Calculated properties

Task: estimate the r2SCAN meta-GGA result for an O atom (bonded to 3 In; 2.63 Å from the defect) at an O vacancy holding two H (charge +2; as one H on metal and a hydroxyl; the missing O was bonded to 2 In and 1 Ga; nearest metals Ga at 1.9 Å, In at 2.0 Å, In at 2.3 Å, Ga at 3.3 Å and Zn at 3.6 Å) in a-InGaZnO₄ model prepared by cooling at 3 K/ps (remark: not checked against measurements; a learned potential made the glass; without the cell's charged background, about 0.2 eV higher per unit of positive charge; with the core hole its sign may differ).
Answer: initial-state O 1s binding-energy shift (relative to its element's mean in the defect-free film) -0.78 eV and initial-state O 1s binding-energy shift (relative to the same atom without the defect) -0.06 eV